Relaxed structures from a DFT study of these cases:
- an O vacancy with added 2 H near the interface of SiO2 on GaN(1-100)
- an O vacancy near the interface of SiO2 on GaN(1-100)

They can include metastable forms and reference structures, such as a clean host or a free molecule. Learned potentials proposed many of the starting structures, and made any amorphous part.

A periodic cell (Ga80H6N80O69Si35, charge +4), relaxed in r2SCAN:
270
Lattice="12.7344 0 0 0 10.3688 0 -0.7418 0.9081 25.2844" pbc="T T T"
N 10.907 4.704 0.438
Ga 10.915 2.731 0.595
N 4.585 4.822 0.627
Ga 10.949 7.938 0.636
Ga 1.405 8.044 0.582
N 10.863 9.891 0.64
N 1.469 10.033 0.595
Ga 1.417 2.794 0.683
N 7.728 4.62 0.72
N 1.408 4.746 0.673
Ga 7.748 8.009 0.692
Ga 4.603 2.869 0.796
Ga 4.557 8.042 0.768
N 4.628 9.999 0.826
Ga 7.74 2.699 0.942
N 7.706 9.97 0.913
Ga 12.531 0.239 1.48
Ga 12.498 5.429 1.464
N 12.523 2.188 1.582
Ga 6.174 5.422 1.647
Ga 9.354 5.367 1.551
Ga 2.983 5.478 1.579
N 9.36 7.313 1.629
N 12.565 7.379 1.586
Ga 9.356 0.21 1.712
Ga 2.994 0.275 1.679
N 2.992 2.226 1.693
N 9.414 2.156 1.735
N 2.93 7.418 1.666
N 6.161 7.363 1.683
Ga 6.154 0.26 1.828
N 6.121 2.2 1.842
Ga 12.526 2.829 3.408
N 2.987 4.814 3.444
N 9.364 4.78 3.44
N 12.525 4.792 3.364
Ga 12.549 8.015 3.409
N 12.542 9.978 3.384
Ga 9.385 2.828 3.516
Ga 2.982 2.858 3.495
N 6.163 4.805 3.509
Ga 2.955 8.029 3.482
Ga 6.167 8.004 3.505
Ga 9.367 7.979 3.45
N 9.366 9.935 3.533
N 2.979 9.985 3.508
Ga 6.16 2.856 3.602
N 6.159 9.952 3.622
Ga 1.37 5.439 4.326
Ga 10.966 5.431 4.334
Ga 7.784 0.238 4.435
Ga 10.977 0.236 4.364
Ga 1.367 0.26 4.355
Ga 4.551 0.256 4.444
N 1.372 2.215 4.4
N 10.977 2.191 4.428
Ga 7.78 5.433 4.375
Ga 4.559 5.452 4.39
N 1.372 7.389 4.424
N 4.55 7.396 4.437
N 7.775 7.376 4.424
N 10.974 7.379 4.397
N 4.549 2.21 4.481
N 7.786 2.196 4.466
Ga 1.382 2.854 6.212
Ga 10.959 2.85 6.228
N 1.389 4.809 6.22
N 10.963 4.805 6.223
Ga 1.387 8.037 6.233
Ga 7.776 8.033 6.232
Ga 10.971 8.031 6.212
N 1.387 9.992 6.236
N 10.965 9.983 6.24
Ga 4.568 2.861 6.271
Ga 7.781 2.853 6.262
N 4.572 4.814 6.269
N 7.774 4.805 6.252
Ga 4.562 8.037 6.25
N 4.562 9.987 6.297
N 7.776 9.982 6.289
Ga -0.195 0.265 7.134
Ga 2.965 0.265 7.146
Ga 6.174 0.267 7.138
Ga 9.378 0.266 7.141
Ga -0.191 5.453 7.132
Ga 2.968 5.459 7.13
Ga 6.181 5.456 7.132
Ga 9.376 5.453 7.122
N -0.194 2.217 7.185
N 2.969 2.218 7.188
N 6.176 2.223 7.202
N 9.371 2.219 7.204
N -0.181 7.401 7.218
N 2.969 7.408 7.229
N 6.166 7.402 7.182
N 9.38 7.402 7.166
Ga -0.207 2.873 8.977
Ga 2.981 2.868 8.976
Ga 6.19 2.881 8.997
Ga 9.362 2.875 9.006
N -0.186 4.828 9.036
N 2.979 4.823 9.03
N 6.19 4.833 9.037
N 9.377 4.824 9.003
Ga -0.176 8.049 9.03
Ga 2.975 8.055 9.044
Ga 6.176 8.053 8.981
Ga 9.387 8.068 8.96
N -0.198 9.998 9.012
N 2.979 10.006 9.041
N 6.179 10.001 9.004
N 9.365 10.019 9.016
N 1.392 2.224 9.917
N 4.589 2.232 9.94
Ga 1.393 5.487 9.907
Ga 4.584 5.479 9.857
Ga 7.808 5.47 9.889
Ga 10.945 5.477 9.91
N 7.788 7.417 9.889
Ga 1.368 10.636 9.881
Ga 4.606 10.648 9.854
Ga 7.762 10.682 9.876
Ga 10.953 10.661 9.903
N 10.951 2.248 9.96
N 7.754 2.267 9.998
N 4.574 7.422 10.003
N 10.964 7.424 9.964
N 1.417 7.424 10.107
Ga 7.811 8.138 11.639
Ga 1.383 2.894 11.68
Ga 4.579 2.874 11.721
N 7.733 10.08 11.716
Ga 7.761 2.891 11.822
Ga 10.947 2.911 11.754
N 4.596 4.829 11.786
N 7.83 4.835 11.82
N 1.417 4.851 11.848
N 10.929 4.866 11.792
Ga 4.629 8.076 11.812
Ga 10.966 8.09 11.756
N 1.363 9.971 11.809
N 4.62 10.012 11.77
N 10.963 10.033 11.754
Ga 1.376 8.048 11.973
Ga 2.988 10.658 12.337
Ga 6.226 5.534 12.531
Ga 3.021 5.554 12.527
N 2.958 2.164 12.589
N 6.283 7.441 12.628
Ga 9.351 10.66 12.619
N 9.364 2.227 12.685
N -0.154 2.251 12.662
Ga -0.219 5.493 12.712
Ga 9.385 5.545 12.733
N 9.339 7.492 12.68
Ga -0.235 10.641 12.747
Ga 6.204 10.637 12.761
N 6.101 2.288 12.884
N -0.238 7.416 12.905
N 3.134 7.4 13.069
H 9.401 2.493 13.671
O 9.138 9.847 14.215
Si 2.916 2.322 14.333
Si -0.045 2.948 14.257
O 12.266 4.511 14.264
O 6.294 4.641 14.284
Si 6.393 8.038 14.295
Si 9.236 8.258 14.291
O 6.079 9.602 14.264
O -0.178 9.703 14.308
Si 5.711 3.056 14.412
Si 12.18 8.161 14.532
O 4.118 3.379 14.585
H 10.81 4.862 14.608
O 9.806 5.03 14.701
O 1.497 2.902 14.766
Si 3.623 7.441 14.841
H 3.195 0.993 14.922
O 5.239 7.071 14.947
O 7.848 7.625 14.904
H 6.013 5.26 14.991
O 10.632 7.831 14.957
O 11.686 2.008 15.074
O 2.867 6.241 15.625
O 3.578 8.894 15.56
O 6.141 2.268 15.71
O 0.223 7.419 15.712
O 8.069 3.791 16.14
Si 9.452 4.569 16.332
Si 11.451 2.194 16.677
O 10.653 3.605 16.758
Si 7.207 2.642 16.899
O 8.066 1.325 17.122
O 10.63 0.951 17.249
Si 3.796 9.065 17.229
O 0.167 2.343 17.328
Si 2.744 6.228 17.308
O 9.292 5.697 17.427
Si 0.043 7.447 17.356
O 2.627 10.123 17.577
O 3.613 7.527 17.726
O 1.214 6.409 17.779
O 0.25 8.994 17.757
O 3.356 4.888 17.936
O 5.177 9.548 17.921
O 11.377 6.997 17.97
Si 9.274 1.004 18.149
O 6.549 3.233 18.221
Si 1.39 9.773 18.59
Si 10.035 6.446 18.691
O 9.012 9.973 18.809
Si 0.516 2.277 18.925
O 9.424 2.235 19.192
O 1.767 3.207 19.171
O 8.926 7.491 19.171
O 0.836 0.736 19.283
Si 3.127 4.014 19.314
O 4.325 2.963 19.487
Si 5.598 9.875 19.505
O 6.12 1.032 19.554
Si 5.888 2.616 19.593
O 1.978 8.711 19.626
O 11.969 2.825 19.713
Si 8.503 8.876 19.873
O 10.461 5.571 19.983
O 6.875 8.974 19.981
Si 10.573 2.336 20.365
O 4.267 9.764 20.433
O 3.003 4.953 20.605
O 10.798 0.839 20.869
O 6.578 3.225 20.914
Si 3.006 8.809 20.875
O 3.703 7.404 21.12
O 8.195 5.288 21.184
O 5.494 5.574 21.175
O 9.355 9.063 21.247
O 10.093 3.429 21.438
Si 9.787 5.022 21.374
Si 3.94 5.886 21.524
Si 6.762 4.676 21.621
O 12.036 8.989 21.753
Si 10.668 9.881 21.789
O 2.032 9.222 22.07
O 10.37 5.691 22.753
Si 0.564 9.319 22.764
O 3.512 5.707 23.088
O 0.301 10.904 23.096
O 6.76 4.66 23.233
O 10.528 10.441 23.287
O 2.631 0.876 23.842
O 8.216 11.035 23.827
O 5.432 11.054 23.888
O 8.296 6.625 23.963
Si 9.9 6.455 24.12
O 5.635 6.802 24.111
O 0.569 8.451 24.123
Si 1.099 1.295 24.249
Si 9.747 1.044 24.278
Si 6.926 5.872 24.277
Si 4.043 6.583 24.343
O 10.09 2.609 24.364
O 0.804 2.86 24.367
O 10.483 7.914 24.364
Si 6.863 1.154 24.547
Si 4.035 1.291 24.494
O 4.083 2.886 24.542
O 3.461 8.059 24.498
H 7.045 8.712 24.471
O 6.951 2.724 24.681
H 0.696 5.985 24.988

A periodic cell (Ga80H6N80O69Si35, charge +3, net moment 1 μB), relaxed in r2SCAN:
270
Lattice="12.7344 0 0 0 10.3688 0 -0.7418 0.9081 25.2844" pbc="T T T"
N 10.909 4.717 0.425
Ga 10.924 2.743 0.59
N 4.593 4.839 0.634
Ga 10.954 7.949 0.634
Ga 1.41 8.056 0.593
N 10.872 9.903 0.632
N 1.48 10.045 0.598
Ga 1.426 2.807 0.683
N 7.732 4.637 0.718
N 1.416 4.76 0.672
Ga 7.757 8.025 0.693
Ga 4.613 2.885 0.799
Ga 4.564 8.059 0.776
N 4.637 10.015 0.825
Ga 7.75 2.716 0.942
N 7.716 9.988 0.91
Ga 12.539 0.253 1.482
Ga 12.503 5.441 1.462
N 12.53 2.203 1.577
Ga 9.362 5.381 1.551
Ga 2.99 5.493 1.586
N 9.368 7.328 1.628
N 12.567 7.391 1.587
Ga 9.367 0.225 1.713
Ga 3.004 0.29 1.683
N 3.002 2.241 1.69
N 9.425 2.171 1.73
Ga 6.185 5.44 1.653
N 2.937 7.433 1.67
N 6.172 7.38 1.683
Ga 6.165 0.275 1.83
N 6.133 2.215 1.839
Ga 12.538 2.843 3.408
N 3.004 4.829 3.443
N 9.385 4.793 3.436
N 12.538 4.806 3.359
Ga 12.56 8.029 3.412
N 12.555 9.992 3.38
Ga 9.402 2.84 3.516
Ga 2.997 2.872 3.497
N 6.189 4.819 3.506
Ga 2.971 8.045 3.489
Ga 6.186 8.02 3.509
Ga 9.382 7.993 3.454
N 9.382 9.95 3.53
N 2.994 10.001 3.507
Ga 6.179 2.869 3.603
N 6.178 9.967 3.618
Ga 10.984 5.444 4.343
Ga 1.385 5.455 4.325
Ga 10.992 0.248 4.372
Ga 1.381 0.274 4.359
Ga 4.57 0.27 4.449
Ga 7.8 0.251 4.444
N 1.385 2.229 4.39
N 10.991 2.204 4.426
Ga 7.807 5.446 4.385
Ga 4.585 5.466 4.386
N 1.385 7.404 4.42
N 4.569 7.41 4.431
N 7.793 7.389 4.425
N 10.988 7.392 4.397
N 4.566 2.224 4.471
N 7.806 2.209 4.462
Ga 1.4 2.868 6.207
Ga 10.975 2.86 6.233
N 1.414 4.824 6.209
N 4.617 4.824 6.248
N 10.994 4.816 6.23
Ga 7.8 8.043 6.243
Ga 10.99 8.043 6.218
Ga 1.409 8.055 6.235
Ga 4.592 8.053 6.25
N 1.404 10.008 6.228
N 10.986 9.996 6.241
Ga 4.594 2.87 6.268
Ga 7.806 2.862 6.267
N 7.819 4.816 6.253
N 4.585 10 6.289
N 7.796 9.992 6.291
Ga -0.171 0.278 7.147
Ga 2.986 0.278 7.149
Ga -0.158 5.47 7.139
Ga 3.013 5.475 7.096
Ga 6.222 5.466 7.135
Ga 6.191 0.273 7.158
Ga 9.397 0.271 7.156
N -0.177 2.234 7.174
N 2.985 2.231 7.164
N 6.202 2.231 7.188
N 9.392 2.228 7.213
Ga 9.415 5.458 7.153
N -0.16 7.415 7.214
N 2.994 7.422 7.211
N 6.191 7.413 7.18
N 9.406 7.408 7.171
Ga -0.191 2.883 8.97
Ga 3.01 2.873 8.959
Ga 6.217 2.882 8.991
Ga 9.38 2.874 9.028
N 3.059 4.828 8.968
N 6.257 4.835 9.011
N 9.448 4.825 9.036
Ga -0.159 8.076 9.029
Ga 3.024 8.086 9.031
Ga 6.203 8.066 8.992
Ga 9.415 8.063 8.977
N -0.168 10.02 9.012
N 3.002 10.026 9.013
N 6.187 10.012 9.01
N 9.386 10.017 9.018
N -0.109 4.842 9.059
Ga 4.659 5.487 9.847
Ga 1.511 5.568 9.833
N 1.398 2.239 9.878
N 4.61 2.235 9.888
Ga 7.859 5.463 9.916
N 7.817 7.412 9.886
Ga 1.421 10.605 9.939
Ga 4.598 10.644 9.915
Ga 10.978 10.648 9.914
Ga 7.773 10.676 9.891
N 10.976 2.244 9.966
N 7.769 2.264 10.007
Ga 11.027 5.465 9.971
N 4.603 7.433 9.996
N 11 7.408 9.966
N 1.438 7.489 10.071
Ga 7.835 8.122 11.646
Ga 1.346 2.759 11.659
Ga 4.558 2.858 11.666
N 4.66 4.829 11.731
N 10.971 9.978 11.748
N 7.742 10.066 11.723
Ga 7.732 2.884 11.849
Ga 10.945 2.878 11.771
N 7.88 4.828 11.824
Ga 10.999 8.03 11.77
Ga 4.64 8.124 11.821
N 1.424 9.991 11.801
N 4.575 10.042 11.768
N 11.072 4.832 11.873
Ga 1.445 8.075 11.992
Ga 3.005 5.635 12.275
N 2.955 2.196 12.523
Ga 6.256 5.53 12.555
N 6.305 7.439 12.613
Ga 9.361 10.626 12.624
N -0.195 2.153 12.685
N 9.351 2.2 12.685
N 9.37 7.456 12.676
Ga -0.195 10.532 12.714
Ga 6.16 10.614 12.74
Ga 9.44 5.496 12.808
Ga 3.006 10.621 12.797
N 6.033 2.255 12.873
N 1.66 4.445 12.902
Ga -0.096 5.39 12.938
N -0.175 7.328 12.924
N 3.157 7.418 13.065
H 9.399 2.463 13.671
Si 2.565 3.209 13.865
O 6.322 4.56 14.245
O 9.191 9.809 14.223
Si -0.106 2.687 14.329
Si 6.406 8.02 14.284
Si 9.261 8.217 14.285
O -0.169 9.623 14.301
O 6.123 9.591 14.261
H 2.966 10.381 14.297
Si 5.566 3.068 14.364
O 4 3.535 14.518
O 12.129 4.292 14.461
Si 12.201 8.087 14.535
H 11.13 4.492 14.632
O 9.688 4.968 14.643
O 1.433 2.609 14.848
O 5.256 7.063 14.917
Si 3.653 7.402 14.853
O 7.867 7.599 14.895
H 6.944 4.697 15.02
O 10.649 7.766 14.958
O 11.556 1.793 15.091
O 5.986 2.359 15.722
O 2.909 6.226 15.698
O 0.218 7.296 15.708
O 3.615 8.807 15.663
O 7.804 4.046 16.21
Si 9.338 4.614 16.224
O 10.33 3.424 16.638
Si 11.26 2.108 16.666
Si 7.049 2.752 16.902
O 8.033 1.509 17.062
O 10.53 0.867 17.35
O -0.044 2.451 17.292
Si 0.084 7.424 17.35
Si 3.831 9.027 17.29
O 9.404 5.725 17.354
Si 2.783 6.222 17.37
O 0.324 8.995 17.623
O 2.704 10.134 17.647
O 1.238 6.389 17.816
O 3.609 7.519 17.864
O 3.391 4.887 18.026
O 11.432 7.048 18.047
O 5.222 9.504 17.976
Si 9.133 1.059 18.167
O 6.412 3.207 18.283
Si 1.381 9.807 18.535
Si 10.05 6.475 18.659
O 8.735 10.057 18.821
Si 0.409 2.323 18.856
O 0.745 0.774 19.145
O 1.675 3.241 19.074
O 8.936 7.543 19.095
O 9.339 2.268 19.225
Si 3.071 3.955 19.339
O 4.208 2.834 19.532
Si 5.576 9.813 19.568
O 6.082 0.98 19.656
Si 5.786 2.556 19.651
O 11.909 2.849 19.729
O 1.846 8.775 19.659
Si 8.444 8.87 19.869
O 10.393 5.583 19.968
O 6.824 8.888 20.082
Si 10.513 2.351 20.37
O 4.223 9.679 20.463
O 2.954 4.807 20.694
O 10.753 0.846 20.852
Si 2.92 8.77 20.865
O 6.469 3.222 20.952
O 3.518 7.309 21.037
O 8.129 5.279 21.171
O 5.429 5.594 21.184
O 9.353 9.055 21.209
O 10.042 3.442 21.45
Si 9.728 5.034 21.359
Si 3.86 5.841 21.531
Si 6.692 4.683 21.624
O 12.02 9.002 21.754
Si 10.649 9.886 21.771
O 2.013 9.191 22.111
O 10.329 5.713 22.728
Si 0.539 9.318 22.78
O 3.483 5.724 23.113
O 0.297 10.907 23.109
O 6.714 4.681 23.236
O 10.516 10.45 23.269
O 2.637 0.891 23.838
O 8.219 11.051 23.822
O 5.439 11.075 23.886
O 8.28 6.635 23.953
Si 9.885 6.469 24.108
O 5.625 6.829 24.115
O 0.531 8.453 24.141
Si 9.752 1.055 24.272
Si 1.105 1.303 24.252
Si 6.91 5.89 24.277
O 10.101 2.619 24.358
O 0.809 2.869 24.366
Si 4.035 6.603 24.353
O 10.462 7.929 24.354
Si 6.87 1.173 24.547
Si 4.04 1.307 24.494
O 4.088 2.902 24.542
O 3.452 8.078 24.507
H 7.055 8.728 24.471
O 6.967 2.744 24.677
H 0.707 6.003 24.988

A periodic cell (Ga80H6N80O69Si35, charge +2), relaxed in r2SCAN:
270
Lattice="12.7344 0 0 0 10.3688 0 -0.7418 0.9081 25.2844" pbc="T T T"
N 10.91 4.727 0.422
Ga 10.925 2.753 0.594
N 4.596 4.851 0.631
Ga 10.955 7.958 0.636
Ga 1.411 8.066 0.596
N 10.871 9.913 0.634
N 1.48 10.055 0.596
Ga 1.427 2.817 0.684
N 7.735 4.647 0.714
N 1.417 4.77 0.67
Ga 7.76 8.035 0.692
Ga 4.615 2.896 0.802
Ga 4.566 8.069 0.776
N 4.639 10.027 0.822
Ga 7.753 2.727 0.947
N 7.718 9.999 0.907
Ga 12.54 0.264 1.488
Ga 12.505 5.45 1.468
N 12.532 2.214 1.577
Ga 9.364 5.391 1.557
Ga 2.991 5.502 1.588
N 9.368 7.338 1.625
N 12.568 7.402 1.583
Ga 9.368 0.236 1.718
Ga 3.006 0.302 1.686
N 9.427 2.182 1.732
N 3.003 2.253 1.688
Ga 6.188 5.451 1.654
N 2.94 7.444 1.665
N 6.175 7.392 1.677
Ga 6.166 0.286 1.832
N 6.134 2.226 1.839
Ga 12.54 2.855 3.413
N 3.006 4.84 3.437
N 9.389 4.804 3.436
N 12.538 4.817 3.355
Ga 12.56 8.04 3.413
N 12.555 10.004 3.377
Ga 2.998 2.884 3.5
Ga 9.404 2.851 3.523
N 6.194 4.829 3.499
Ga 6.188 8.03 3.509
Ga 9.382 8.002 3.457
Ga 2.972 8.055 3.489
N 2.995 10.012 3.503
N 9.382 9.96 3.529
Ga 6.18 2.88 3.607
N 6.179 9.978 3.614
Ga 1.386 5.466 4.33
Ga 1.382 0.285 4.364
Ga 7.801 0.26 4.449
Ga 10.993 0.259 4.377
N 1.386 2.241 4.388
N 10.994 2.216 4.428
Ga 4.588 5.476 4.386
Ga 7.809 5.455 4.39
Ga 10.988 5.454 4.355
N 1.386 7.416 4.41
N 4.572 7.421 4.42
N 7.794 7.399 4.421
N 10.988 7.403 4.391
Ga 4.571 0.281 4.451
N 4.567 2.234 4.468
N 7.807 2.22 4.462
Ga 1.402 2.884 6.213
Ga 10.98 2.874 6.244
N 1.414 4.837 6.197
N 4.622 4.834 6.231
N 11.002 4.829 6.234
Ga 7.799 8.049 6.247
Ga 1.408 8.065 6.233
Ga 4.59 8.061 6.247
Ga 10.992 8.051 6.219
N 1.401 10.021 6.222
N 10.986 10.008 6.236
Ga 4.592 2.883 6.272
Ga 7.807 2.87 6.274
N 7.823 4.824 6.251
N 4.585 10.01 6.282
N 7.796 10 6.287
Ga 3.012 5.482 7.102
Ga 6.22 5.47 7.137
Ga -0.171 0.295 7.152
Ga 2.986 0.291 7.152
Ga 6.188 0.28 7.161
Ga 9.398 0.279 7.159
N 2.984 2.241 7.162
N 6.201 2.237 7.186
N 9.393 2.236 7.212
N -0.173 2.251 7.18
Ga -0.142 5.478 7.17
Ga 9.42 5.465 7.161
N -0.165 7.427 7.196
N 2.997 7.435 7.188
N 6.19 7.419 7.172
N 9.406 7.415 7.165
N 3.061 4.841 8.926
Ga -0.177 2.907 8.988
Ga 3.005 2.898 8.963
Ga 6.21 2.885 8.998
Ga 9.382 2.88 9.036
N 6.258 4.837 9.005
N 9.453 4.829 9.039
Ga -0.151 8.091 9.016
Ga 3.006 8.091 9.018
Ga 6.191 8.062 8.993
Ga 9.416 8.062 8.979
N -0.175 10.041 9.002
N 3.002 10.038 9.002
N 6.184 10.012 9.004
N 9.384 10.02 9.014
N -0.084 4.861 9.066
Ga 4.641 5.475 9.842
N 1.403 2.25 9.901
N 4.606 2.232 9.889
Ga 7.856 5.46 9.918
N 7.814 7.409 9.875
Ga 1.42 10.612 9.941
Ga 4.592 10.643 9.914
Ga 7.769 10.672 9.889
Ga 10.978 10.654 9.912
N 10.977 2.249 9.967
N 7.768 2.262 10.005
Ga 11.049 5.464 9.972
Ga 1.553 5.572 9.976
N 4.595 7.429 9.977
N 11.001 7.41 9.953
N 1.421 7.543 10.012
Ga 7.825 8.108 11.639
Ga 1.359 2.781 11.691
Ga 4.545 2.858 11.672
N 4.632 4.813 11.722
N 10.966 9.969 11.741
N 7.738 10.054 11.716
Ga 10.949 2.871 11.778
N 7.868 4.821 11.825
Ga 11.002 8.017 11.761
Ga 4.608 8.088 11.816
N 1.421 9.981 11.794
N 4.57 10.017 11.758
Ga 7.725 2.876 11.851
N 11.078 4.824 11.882
Ga 1.451 8.051 11.948
Ga 2.858 5.578 12.133
N 2.961 2.175 12.545
Ga 6.216 5.509 12.541
N 6.295 7.421 12.598
Ga 9.357 10.614 12.618
N -0.201 2.131 12.688
N 9.347 2.189 12.683
N 9.366 7.446 12.664
Ga -0.192 10.517 12.703
Ga 6.148 10.592 12.727
Ga 9.438 5.485 12.801
Ga 3.002 10.602 12.789
N 6.033 2.233 12.871
Ga -0.063 5.364 12.945
N -0.179 7.312 12.913
N 1.663 4.381 13.04
N 3.141 7.384 13.044
H 9.394 2.45 13.669
Si 2.563 3.155 13.923
O 6.299 4.533 14.239
O 9.185 9.794 14.217
Si -0.096 2.649 14.334
Si 6.396 7.998 14.266
Si 9.254 8.201 14.271
O -0.187 9.611 14.296
O 6.12 9.571 14.253
H 2.971 10.345 14.286
Si 5.568 3.028 14.369
O 12.135 4.258 14.481
Si 12.194 8.07 14.514
O 4.003 3.443 14.588
H 11.149 4.446 14.647
O 9.665 4.965 14.641
Si 3.638 7.371 14.808
O 1.428 2.485 14.877
O 5.248 7.041 14.901
O 7.859 7.583 14.883
O 10.642 7.751 14.949
H 6.899 4.713 15.012
O 11.54 1.781 15.102
O 3.61 8.771 15.649
O 6.028 2.319 15.718
O 2.908 6.208 15.693
O 0.209 7.283 15.696
O 7.794 4.056 16.233
Si 9.326 4.62 16.216
O 10.311 3.425 16.645
Si 11.256 2.121 16.667
Si 7.062 2.746 16.903
O 8.055 1.512 17.079
O -0.053 2.49 17.294
Si 0.085 7.417 17.332
Si 3.835 9.005 17.265
O 10.553 0.881 17.386
O 9.407 5.732 17.351
Si 2.785 6.214 17.355
O 0.328 8.989 17.606
O 2.715 10.12 17.631
O 1.239 6.385 17.808
O 3.609 7.508 17.866
O 3.39 4.883 18.029
O 5.223 9.49 17.965
O 11.44 7.048 18.051
Si 9.148 1.066 18.186
O 6.41 3.194 18.282
Si 1.386 9.804 18.51
Si 10.056 6.474 18.653
Si 0.408 2.328 18.849
O 8.748 10.061 18.835
O 0.748 0.776 19.112
O 1.674 3.241 19.085
O 8.946 7.544 19.103
O 9.338 2.271 19.251
Si 3.072 3.952 19.338
O 4.205 2.826 19.531
Si 5.783 2.548 19.646
Si 5.575 9.804 19.553
O 6.078 0.972 19.656
O 11.917 2.843 19.743
O 1.839 8.784 19.652
Si 8.449 8.87 19.873
O 10.395 5.58 19.966
O 6.827 8.884 20.075
Si 10.52 2.353 20.384
O 4.225 9.67 20.454
O 2.963 4.798 20.699
O 10.757 0.846 20.864
O 6.46 3.222 20.949
Si 2.915 8.77 20.853
O 3.504 7.305 21.026
O 8.132 5.272 21.169
O 5.433 5.603 21.182
O 9.351 9.056 21.219
Si 9.733 5.036 21.359
O 10.056 3.448 21.463
Si 3.862 5.844 21.528
Si 6.692 4.683 21.62
O 12.02 9.003 21.761
Si 10.648 9.887 21.781
O 2.015 9.195 22.103
O 10.332 5.724 22.725
Si 0.544 9.325 22.78
O 3.486 5.734 23.11
O 0.302 10.914 23.106
O 6.712 4.684 23.233
O 10.518 10.455 23.277
O 2.639 0.903 23.836
O 8.22 11.065 23.819
O 8.281 6.638 23.942
O 5.441 11.09 23.884
Si 9.885 6.477 24.109
O 5.629 6.836 24.107
O 0.538 8.462 24.141
Si 9.753 1.064 24.277
Si 1.106 1.312 24.253
Si 6.912 5.894 24.274
O 10.102 2.629 24.36
O 0.809 2.878 24.365
Si 4.039 6.613 24.352
O 10.458 7.94 24.35
Si 6.872 1.186 24.548
Si 4.041 1.319 24.495
O 4.088 2.914 24.541
O 3.461 8.09 24.5
H 7.059 8.74 24.469
O 6.971 2.756 24.679
H 0.706 6.014 24.987
